* thermal ALD of Ir on Ir(111) from Ir(hfac)(CO)2, then O2, then NH3, doses: 10 Pa for 2 s then 100 Pa for 10 s then 100 Pa for 10 s, with 5 s purges, hfac: hexafluoroacetylacetonate: a mean-field microkinetic model on r2SCAN+rVV10//rev-vdW-DF2 (worse than guessing on published processes) (remark: this model missed its lab check; the model has no sink for the precursor's carbon, so any that stays limits growth; self-limited growth) net number of Ir atoms deposited per unit area per cycle at 400 °C 3.5 atoms/nm²